Crystal & Symmetry & Case & Theory & Remark & r2SCAN dissociative adsorption energy of H2O (adjacent fragments) [eV] \\
\hline
MoZn3 & Pm-3m & (111) surface & DFT-r2SCAN & on (111), O next to Mo and Zn, H to Mo & -1.29 \\
tetragonal BaPdIn2Sn(001) surface & I4mm & - & DFT-r2SCAN & on the Ba side of (001), O next to Ba, H to Sn & -0.80 \\